Simulation summary

Compound & Symmetry & System & Theory & Remark & Result \\
\hline
α-aluminum(III) oxide & - & vacant Al site complexed with a Ga-for-Al substitution, charge 0, spin 3/2, about C1 symmetry, nucleus: O with 2 Al at 1.87 to 1.93 Å and 1 Ga at 2.03 Å, with the most spin & HSE06 & a state with opposed spins is lower; the ground state is unsure & principal ¹⁷O hyperfine value (smallest in size) 24.2 MHz; principal ¹⁷O hyperfine value (middle in size) 24.8 MHz; principal ¹⁷O hyperfine value (largest in size) -96.9 MHz; core-polarization part of the isotropic ¹⁷O hyperfine coupling 34.1 MHz \\
otherwise clean InP(110) & - & reaction H* + H* → H2(g) (recombinative desorption) at two top atoms that face each other across a trough (In-H and P-H), 1.47 nm² cell & rev-vdW-DF2//r2SCAN+rVV10 & r2SCAN+rVV10 missed its lab check on barriers & activation barrier 0.63 eV; reverse barrier (from the adsorbed products) 0.84 eV \\
Si(110), with one H on each top Si atom & - & etch step (*Si)(*SiH)2Si• + CH2F2(g) → (*Si)(*SiH)2SiF + CH2F(g) (the dangling bond taking F from CH2F2), 1.25 nm² cell & transition-state theory on RPBE//r2SCAN+rVV10 & r2SCAN+rVV10 missed its lab check on barriers; semilocal DFT tends to lower or remove radicals' barriers & log10 of the rate of crossing the barrier in s⁻¹ (from the gas at 1 Torr, per free site, 25 °C) -14.4; log10 of the rate of crossing the barrier in s⁻¹ (from the gas at 1 Torr, per free site, 250 °C) -6.9; log10 of the rate of crossing the barrier in s⁻¹ (from the gas at 1 Torr, per free site, 600 °C) -2.7 \\
InGaZnO4 & P2/m & N on O's site next to W on In's site, Ga and Zn ordered in rows, charge +1, spin 1/2, on the In site with 6 O at a mean 2.19 Å and the O site with 1 Ga and 3 In at a mean 2.15 Å, about Cs symmetry, nucleus: W with 1 N at 1.80 Å and 5 O at 2.02 to 2.33 Å, part of the defect and with the most spin & PBEsol on HSE06 geometries & transition-metal guests' couplings missed their lab check; sensitive to the k-mesh; rough, as it's sensitive to the k-mesh; the orbital term is left out, and may be large; the isotropic part lacks core polarization & axial ¹⁸³W hyperfine coupling b (A∥ = a + 2b) -26.7 MHz \\
MoCl4 adsorbed on NH-precovered Mo(110) with 10.7 NH per nm² & - & supercell area of 1.12 nm² & RPBE//rev-vdW-DF2 & the same calculation in rev-vdW-DF2 missed its lab check on clean surfaces; an adsorbed state may be short-lived & adsorption energy (negative if bound) -0.79 eV \\
amorphous indium gallium zinc oxide with an atomic ratio of In:Ga:Zn = 1:1:2 & - & Ga atom (neighbours O at 1.86, 1.90, 1.94, 2.05 and 2.07 Å; nearest metal Ga at 2.77 Å; 2.53 Å from the defect) at interstitial H (charge +1; as a hydroxyl; nearest metals Ga at 2.5 Å, In at 2.6 Å, In at 2.7 Å, Ga at 2.9 Å and Zn at 3.0 Å) & r²SCAN & such values missed their lab check; a learned potential made the glass & quadrupole coupling C_Q of ⁷¹Ga 13.0 MHz; field-gradient asymmetry η 0.73 \\
Mo(CH3C(CH2)(CH3)N)((CH3)3CN) adsorbed on Si-terminated Mo5Si3(110) & - & - & rev-vdW-DF2 & - & longest Mo-N bond length within the adsorbate 2.12 Å; longest C-N bond length within the adsorbate 1.50 Å \\
gaseous Al(SiH3)Cl & - & name: chloro(silyl)aluminium & binary-encounter-Bethe (BEB) theory on G0W0 levels//ωB97X-D3(BJ) & not checked against measurements & total electron-impact ionization cross section at 50 eV 11.9 Å²; total electron-impact ionization cross section at 70 eV 11.7 Å²; total electron-impact ionization cross section at 100 eV 10.8 Å²; total electron-impact ionization cross section at 200 eV 7.85 Å²; total electron-impact ionization cross section at 500 eV 4.31 Å²; total electron-impact ionization cross section at 1000 eV 2.54 Å² \\
interstitial O near the Al2O3/Al0.25Ga0.75N(0001) interface & - & 0.9 Å into the amorphous Al2O3 from interface 1, the Ga face, (0001), of Al0.25Ga0.75N against Al2O3, bonded to 3 Al at charge +1, bonded to 3 Al at charge -2 & HISS & one site in one model; the defect moves or rebonds away from this site; its depth differs with its charge; the same calculation in HSE06 missed its lab check & effective correlation energy U (charge 0) 1.57 eV \\
TiB2 & P6/mmm & AlB2-type structure, in tension along [2-1-10], other stresses relaxed & RPBE & not checked against measurements; in r2SCAN an instability sets in before the peak & engineering tensile strain at the peak stress 25 % \\
Ti2AlC & P6_3/mmc & (11-20) slab, MAX-phase structure, 12.2 Å slab, relaxed in the 1×1 cell, cut between atomic planes 1.53 Å apart, with Ti, Al and C outermost on both sides, for the C atom 1.44 Å below the outermost atom & r²SCAN & may depend on the slab's thickness; r2SCAN probably overstates the clean faces' magnetism & outward displacement from the bulk site 0.06 Å; lateral displacement from the bulk site 0.00 Å; Bader charge -2.08 e; shortest C-Ti distance 2.059 Å; atomic magnetic moment 0.02 μB \\
bare wurtzite ZnO(10-10) & - & adsorbed product of the step SiH3* → SiH2* + H* (earlier: SiH3(NiPr2) dissociates at its bond to NiPr2), coverage 0.75 per nm² & r2SCAN on r2SCAN+rVV10 geometries & the product may have lower forms & shift of the vacuum level by the adsorbate (relative to the adsorbate-free surface) -0.34 eV \\
the reaction CoCp2(g) + SiCl4(g) + 3 H2(g) → CoSi(s) + 2 CpH(g) + 4 HCl(g) & - & - & ωB97M(2) with measured sublimation enthalpies and rev-vdW-DF2's formation energy of the solid & the same calculation in ωB97M-V missed its lab check & reaction enthalpy at 298 K 2.70 eV \\
InAlP2 (P-4m2) containing 1.4×10²¹ Ge atoms/cm³ in place of 12.5% of the In atoms & - & long-range-ordered alloy, regularly spaced neutral dopants, constrained to the pristine r2SCAN cell, no SO coupling & LAK on r2SCAN geometries & not checked against measurements & shift of the valence band edge on doping (aligned at the host's cores) -0.052 eV; spectral weight kept by the valence band edge 96 %; share of the valence band edge on Ge 0.7 %; spin splitting of the valence band edge (minority minus majority) 0.029 eV; shift of the conduction band edge on doping (aligned at the host's cores) -0.103 eV; spectral weight kept by the conduction band edge 96 % \\
gaseous CrS3 & - & name: chromium trisulfide & G0W0@ωB97X-D3(BJ)//ωB97X-D3(BJ) & not checked against measurements; spin-contaminated & binding energy of occupied level 1 (counted from the highest, with levels of like energy grouped) 9.5 eV; binding energy of occupied level 2 (counted from the highest, with levels of like energy grouped) 9.9 eV; binding energy of occupied level 3 (counted from the highest, with levels of like energy grouped) 10.2 eV; binding energy of occupied level 4 (counted from the highest, with levels of like energy grouped) 10.7 eV; binding energy of occupied level 5 (counted from the highest, with levels of like energy grouped) 10.8 eV; binding energy of occupied level 6 (counted from the highest, with levels of like energy grouped) 11.2 eV \\
Si3Ge (P-4m2) doped with arsenic to 1.9×10²⁰ cm⁻³ (0.521% of the silicon sites) & - & ordered-alloy crystal, periodically repeated neutral dopant, C2v site next to 2 Si and 2 Ge, fixed undoped r2SCAN cell, no spin–orbit coupling & TASK on r2SCAN geometries & the same calculation in HSE06 missed its lab check; another form is close in energy, and other methods may prefer it & calculated change in the band gap on doping (between the host-like band edges) -0.017 eV \\
amorphous indium gallium zinc oxide with an atomic ratio of In:Ga:Zn = 5:1:3 & - & Zn atom (bonded to 4 O; 3.53 Å from the defect) at an O vacancy holding one H (charge -1; as H on metal; the missing O was bonded to 2 In and 2 Zn; nearest metals In at 1.6 Å, In at 2.0 Å, Zn at 2.1 Å, Zn at 3.2 Å and Zn at 3.5 Å) & r²SCAN & such values missed their lab check; a learned potential made the glass; metals trap two of the electrons, and in HSE06 such forms are almost never as stable as charge +1 & quadrupole coupling C_Q of ⁶⁷Zn 28.1 MHz; field-gradient asymmetry η 0.68 \\
Zn-substituted Al dangling bond (three N back-bonds) near the Si3N4/polar Al0.25Ga0.75N interface & - & 0.7 Å into Al0.25Ga0.75N from its metal-face (0001) plane, which forms interface 1 with Si3N4 & HSE06 & one site in one model; this method missed its lab check & isotropic Zn-67 hyperfine coupling of the atom with the most spin (charge state -1) 423.7 MHz \\
HBr on a-Si3N4 with 4.3 F and 4.3 NH per nm² & - & intact molecule, surface coverage 0.86 nm^-2 & ωB97M-V//r2SCAN+rVV10 & not checked against measurements; one small patch, and a learned potential made the glass; the surface is metastable, as it has a lower form; at best metastable, as a reacted form is lower in r2SCAN+rVV10 & adsorption energy (negative if bound) -0.32 eV \\
wurtzite Al0.86Sc0.14N(0001) film sandwiched between two Ni(111) electrodes under short-circuit boundary conditions & - & 8 cation layers thick, ordered alloy with minority cations in zigzag chains, fcc Ni strained to match the film, abrupt interfaces, single domain & PBEsol on r2SCAN+rVV10 geometries & the same calculation in r2SCAN+rVV10 missed its lab check; includes any change in the interface's bonding & change in the electron barrier on polarization switching (pointing away from the electrode minus toward it) -0.25 eV \\
reaction Rh(C2H4)2(acac)* → Rh(CH3C(O)CHC(CH2)O)(C2H4)2* + H* on Rh(111) precovered with 10.2 Si per nm² & - & 1.57 nm² cell, acac: acetylacetonate & r2SCAN+rVV10//rev-vdW-DF2 & the same calculation in rev-vdW-DF2 missed its lab check on clean surfaces' barriers; the surface itself rearranges; a bond is so stretched that an adsorbate may be little more than its pieces; an adsorbed state may be short-lived; the slab's lower magnetic state isn't used & activation barrier from the adsorbed reactant 1.11 eV \\
C (carbon) & Fd-3m & substitutional Hf atom, charge -1, spin 1/2, about D2d symmetry, nucleus: C with 4 C at 1.54 Å, 5.28 Å from the atom with the most spin, mean of 8 alike & PBEsol on HSE06 geometries & - & isotropic ¹³C hyperfine coupling a 7.29 MHz; axial ¹³C hyperfine coupling b (A∥ = a + 2b) 0.11 MHz; net spin on the atom (in its Voronoi cell) 0.003 electrons \\
OH-terminated amorphous SiO2 (4.1 OH nm⁻²) & - & etch step (*O)Si(OH)3 + H2O(g) + H2O(g) → *OH + H2O(g) + Si(OH)4(g) (H2O breaking the last Si-O back bond, with a second H2O as the proton's relay; once the site has reacted with 2 H2O), reacting Si initially has O nearest neighbors at 1.62, 1.63, 1.63 and 1.63 Å and loses its bond to the one at 1.63 Å, 1.45 nm² cell & HSE06-D3(BJ)//r2SCAN+rVV10 with a CCSD(T) cluster correction & not checked against measurements; one patch of a glass that a learned potential made; one site of one small amorphous model; the surface is metastable, as it has a lower form & co-adsorption energy of both molecules before reaction (negative if bound) -1.28 eV; reaction energy (from the separated reactants to the separated products) 0.83 eV; reaction energy (from the separated reactants to the adsorbed products, before desorption) -0.78 eV; desorption energy of both gaseous products 1.60 eV \\
oxygen interstitial (O_i) in amorphous In-Ga oxide with In:Ga = 1:1 & - & at a site where it rests at charge 0 as a peroxide ion, with O bonded to Ga at 1.89 Å, In at 2.21 Å, and O bonded to In at 2.15 Å, Ga at 2.27 Å, In at 2.37 Å, Fermi level at the conduction band minimum, against ½O2 & HISS & a learned potential made the glass; not checked against measurements, and a related check on crystals missed; a single hole may be bound too weakly; one site in one model & formation energy (charge -1) -0.23 eV \\